At the DD-RSH-CAM level, a palladium-for-cadmium substitution (Pd_Cd) in zinc-blende CdTe (No. 216) (remark: a charge may not be stable) shows a lowest stable charge of -2 e. According to r2SCAN with HSE06 band edges, a gold-for-magnesium substitution (Au_Mg) in rutile MgF2 (No. 136) (remark: a further charge may be stable; this method missed its lab check) has a lowest stable charge of -3 e. At the HSE06 hybrid DFT level, Pt on C's site in Si2CN4 (Aea2) (remark: the carriers may be the host's own; a charge may not be stable) shows a lowest stable charge of -4 e. According to HSE06 hybrid DFT, phosphorus in an interstitial position (P_i) in Ge4Se3S (No. 2) (ordered phase of the alloy) (remark: a lower state may be missing; a further charge may be stable; this method missed its lab check) has a lowest stable charge of -1 e. At the r2SCAN+rVV10 with HSE06 band edges level, a molybdenum-for-bismuth substitution (Mo_Bi) in rhombohedral Bi2Se3 (No. 166) (remark: this method missed its lab check) shows a lowest stable charge of 0.00 e. According to HSE06 hybrid DFT, a rhodium-for-hafnium substitution (Rh_Hf) in HfZrO4 (No. 65) (remark: a further charge may be stable) has a lowest stable charge of -5 e. At the DD-RSH-CAM level, Cr on Si's site in alpha-quartz SiO2 (P3221) (remark: a charge may not be stable; this method missed its lab check) shows a lowest stable charge of -4 e. At the HSE06 hybrid DFT level, a lithium-for-gallium substitution (Li_Ga) in Ga3AlP4 (No. 215) (ordered phase of the alloy) (remark: a further charge may be stable) shows a lowest stable charge of -2 e. According to r2SCAN with HSE06 band edges, a tin-for-phosphorus substitution (Sn_P) in GaAl3P4 (No. 215) (ordered phase of the alloy) (remark: this method missed its lab check) has a lowest stable charge of -1 e. According to r2SCAN with HSE06 band edges, interstitial Pt in ferroelectric LiNbO3 (R3c) (remark: a lower state may be missing; a further charge may be stable) has a lowest stable charge of -2 e. According to r2SCAN with HSE06 band edges, carbon in an interstitial position (C_i) in t-HfO2 (remark: a lower state may be missing) has a lowest stable charge of -2 e.